DFT results

Mo3Si4Ge2 (C2) / HSE06 (remark: doubtful: it includes the strain energy of another functional's geometry) / alloy formation enthalpy from the P6222 parent compounds MoSi2 and MoGe2: 24.78 meV/atom
pyrochlore Lu2V2O7, P = 9 GPa / HSE06 / total magnetic moment per atom: 0.18 μB per atom [experiment: Lu2V2O7 (pyrochlore, Fd-3m) at ambient pressure: saturation moment per atom = 0.169 μB (4.2 K)]
YZr2B6 (P6/mmm) / r2SCAN+rVV10 / enthalpy of formation: -0.93 eV per atom
LuScS2BrCl (Pmm2) / r2SCAN+D3(BJ) / enthalpy of formation: -2.38 eV per atom